- In4N2SbAs in Pmm2, (1,1) superlattice: MACE-MPA-0 (machine-learned potential) B_0 67 GPa
- PbSnGe2P2As2 in Cm, (2,2) superlattice: GGA-PBEsol average nearest-neighbor distance around Sn (CN = 5) 2.719 angstrom, average nearest-neighbor distance around Pb (CN = 5) 2.872 angstrom
- CdZnMg4As4 in P-4m2, (1,1) superlattice: GGA-PBE mass per unit volume 4.519 g/cm^3, average nearest-neighbor distance 2.664 angstrom, unit-cell parameter a 3.933 angstrom, length of lattice vector c 13.65 angstrom, average nearest-neighbor distance around Cd (CN = 4) 2.748 angstrom, average nearest-neighbor distance around Zn (CN = 4) 2.551 angstrom
- MgLiNaGeO4 in Cm, (1,1) superlattice: mBJ theoretical energy band gap 5.38 eV
- PtPdTe2Se2 in P2, 2 + 2 superlattice: GGA-PBEsol E_f -0.36 eV atom⁻¹
- NiCoFe2B4 in Pm, (1,1) superlattice: GGA-PBE mass per unit volume 7.170 g/cm^3, average nearest-neighbor distance 1.960 angstrom, unit-cell parameter a 3.976 angstrom, unit-cell parameter b 2.985 angstrom, length of lattice vector c 5.320 angstrom, conventional-cell β 90.93 degrees
- cubic perovskite LaAlO3: PBEsol+D3(BJ) (remark: doubtful) directionally averaged hole effective mass (harmonic mean) 0.878 m_0
- NbTaN2 in P321: LDA mean density of states in a window of roughly ±0.4 eV centred on E_F 0.123 states/eV per atom